DFT results

cyclo-CCCCHCHCH adsorption structure on Rh(100) by rev-vdW-DF2 (remark: this method missed its lab check) => formation energy (against CH4(g) and H2(g)) 7.05 eV